{"formula": "NiPt3", "sg": "Pmmm", "case": "on the lattice of NiCu3", "xc": "r2SCAN+rVV10", "average DOS within approximately ±0.2 eV of the Fermi level [states/eV per atom]": 1.277}
{"formula": "hcp Ru", "sg": "P63/mmc", "xc": "MS2", "average DOS within approximately ±0.2 eV of the Fermi level [states/eV per atom]": 0.787, "average Fermi velocity [10⁵ m/s]": 6.561}
{"formula": "AgCu5", "sg": "P4/mmm", "case": "at 20 GPa", "xc": "BEEF-vdW", "average DOS within approximately ±0.2 eV of the Fermi level [states/eV per atom]": 0.284}
{"formula": "SrCuSi", "sg": "P63/mmc", "xc": "MN12-L", "average DOS within approximately ±0.2 eV of the Fermi level [states/eV per atom]": 0.713}
{"formula": "TiNbRu2", "sg": "P4/mmm", "case": "+2.4% shear strain between [100] and [001]", "xc": "OFR2", "average DOS within approximately ±0.2 eV of the Fermi level [states/eV per atom]": 1.016, "average Fermi velocity [10⁵ m/s]": 3.178, "strain-induced change in total energy [meV per atom]": 2.390, "shear stress [GPa]": 2.097}
{"formula": "NbWSe3Te", "sg": "P3m1", "xc": "r2SCAN+D3(BJ)-ATM", "average DOS within approximately ±0.2 eV of the Fermi level [states/eV per atom]": 0.532}
{"formula": "MgZrCu4", "sg": "F-43m", "xc": "r2SCAN-L", "average DOS within approximately ±0.2 eV of the Fermi level [states/eV per atom]": 0.443}
{"formula": "MgTaCo2", "sg": "P4/mmm", "case": "-0.8% biaxial strain in the (001) plane", "xc": "r2SCAN+SOC", "average DOS within approximately ±0.2 eV of the Fermi level [states/eV per atom]": 0.473, "largest on-site spin moment [μB]": 0.985, "largest magnitude of the atomic orbital moment μL [μB]": 0.034}
{"formula": "Lu2SiS", "sg": "R-3m", "xc": "GGA-PBEsol", "average DOS within approximately ±0.2 eV of the Fermi level [states/eV per atom]": 0.321, "average Fermi velocity [10⁵ m/s]": 4.491, "G_VRH [GPa]": 42.85, "isotropic Young's modulus in the Voigt–Reuss–Hill (VRH) scheme [GPa]": 109.2, "c11 [GPa]": 118.7, "c12 [GPa]": 57.38}
{"formula": "PdCu4", "sg": "I4/m", "xc": "HSE06", "average DOS within approximately ±0.2 eV of the Fermi level [states/eV per atom]": 0.245, "G_VRH [GPa]": 43.08, "isotropic Young's modulus in the Voigt–Reuss–Hill (VRH) scheme [GPa]": 116.9, "c11 [GPa]": 184.4, "c12 [GPa]": 104.4, "c13 [GPa]": 120.8}
{"formula": "Sc6O", "sg": "P-31m", "case": "-4.5% uniaxial strain along [0001]", "xc": "r2SCAN+D3(BJ)-ATM", "average DOS within approximately ±0.2 eV of the Fermi level [states/eV per atom]": 1.311, "strain-induced change in total energy [meV per atom]": 15.78, "uniaxial stress (tension positive) [GPa]": -5.576}
{"formula": "Zr6CuSi2", "sg": "P-62m", "xc": "GGA-PBEsol", "remark": "doubtful: the average over energy may be far from the value at the Fermi level itself, and can even change the other way", "average DOS within approximately ±0.2 eV of the Fermi level [states/eV per atom]": 1.089}
{"formula": "MgV2Ga4", "sg": "I4/mmm", "xc": "LDA", "average DOS within approximately ±0.2 eV of the Fermi level [states/eV per atom]": 0.529}
{"formula": "ZrAu5Sb", "sg": "P4/mmm", "case": "on the lattice of ZrPt5Sb", "xc": "r2SCAN+SOC", "average DOS within approximately ±0.2 eV of the Fermi level [states/eV per atom]": 0.436}
{"formula": "bcc copper", "xc": "r²SCAN", "average DOS within approximately ±0.2 eV of the Fermi level [states/eV per atom]": 0.295, "average Fermi velocity [10⁵ m/s]": 11.37}
{"formula": "SrMgCu2Zn2", "sg": "P-3m1", "case": "on the lattice of SrMgAu2Zn2", "xc": "r²SCAN", "average DOS within approximately ±0.2 eV of the Fermi level [states/eV per atom]": 0.415}
{"formula": "NbAuPd", "sg": "Cmme", "xc": "r²SCAN", "average DOS within approximately ±0.2 eV of the Fermi level [states/eV per atom]": 0.588}
{"formula": "Cs2CuPbF6", "sg": "Fm-3m", "xc": "LDA+U", "average DOS within approximately ±0.2 eV of the Fermi level [states/eV per atom]": 0.337, "spin polarisation in the vicinity of the Fermi level [%]": -100, "largest on-site spin moment [μB]": 0.681}
{"formula": "CoMnO3", "sg": "R-3", "xc": "AM05+SOC", "average DOS within approximately ±0.2 eV of the Fermi level [states/eV per atom]": 0.616, "largest on-site spin moment [μB]": 2.650, "largest magnitude of the atomic orbital moment μL [μB]": 0.128}
{"formula": "TiSe2", "sg": "I41/amd", "xc": "WC", "average DOS within approximately ±0.2 eV of the Fermi level [states/eV per atom]": 0.367}
{"formula": "ditantalum silicide", "sg": "I4/mcm", "xc": "rSCAN", "average DOS within approximately ±0.2 eV of the Fermi level [states/eV per atom]": 0.508}
{"formula": "L21 GdPd2In", "case": "+2% biaxial strain in the (001) plane", "xc": "HSE06", "average DOS within approximately ±0.2 eV of the Fermi level [states/eV per atom]": 0.482, "spin polarisation in the vicinity of the Fermi level [%]": -4.39, "largest on-site spin moment [μB]": 7.125, "strain-induced change in total energy [meV per atom]": 7.198, "mean biaxial stress (tension positive) [GPa]": 2.598}
{"formula": "Sc5RuAl4", "sg": "P4/mmm", "xc": "MS-PBEl", "average DOS within approximately ±0.2 eV of the Fermi level [states/eV per atom]": 0.361}
{"formula": "InAu2Sb", "sg": "Pm", "case": "-0.75% uniaxial strain along [010]", "xc": "WC", "average DOS within approximately ±0.2 eV of the Fermi level [states/eV per atom]": 0.403, "average Fermi velocity [10⁵ m/s]": 8.947}
{"formula": "Ti4SiO", "sg": "P2/m", "xc": "vdW-DF2", "average DOS within approximately ±0.2 eV of the Fermi level [states/eV per atom]": 0.991}
{"formula": "Sr2NiCuSb2", "sg": "P-6m2", "xc": "HSE06", "average DOS within approximately ±0.2 eV of the Fermi level [states/eV per atom]": 0.223}
{"formula": "HfTiSe2Te2", "sg": "P3m1", "case": "-2% biaxial strain in the (0001) plane", "xc": "LDA", "average DOS within approximately ±0.2 eV of the Fermi level [states/eV per atom]": 0.384, "strain-induced change in total energy [meV per atom]": 6.969, "mean biaxial stress (tension positive) [GPa]": -2.232}
{"formula": "Ti3Cu", "sg": "P4/mmm", "xc": "r²SCAN", "average DOS within approximately ±0.2 eV of the Fermi level [states/eV per atom]": 0.853, "average Fermi velocity [10⁵ m/s]": 2.153}
{"formula": "TiMoReS6", "sg": "Cm", "case": "at 3 GPa", "xc": "r2SCAN+D3(BJ)", "average DOS within approximately ±0.2 eV of the Fermi level [states/eV per atom]": 0.174}
{"formula": "MgPt5", "sg": "Cmmm", "case": "-0.75% uniaxial strain along [100]", "xc": "r²SCAN", "average DOS within approximately ±0.2 eV of the Fermi level [states/eV per atom]": 0.757}
{"formula": "TiTaAuC", "sg": "R3m", "xc": "TM", "average DOS within approximately ±0.2 eV of the Fermi level [states/eV per atom]": 0.356, "average Fermi velocity [10⁵ m/s]": 2.537}
{"formula": "WPtAg", "sg": "P4/nmm", "case": "+2.4% biaxial strain in the (001) plane", "xc": "BLYP", "average DOS within approximately ±0.2 eV of the Fermi level [states/eV per atom]": 0.447, "strain-induced change in total energy [meV per atom]": 16.38, "mean biaxial stress (tension positive) [GPa]": 6.030}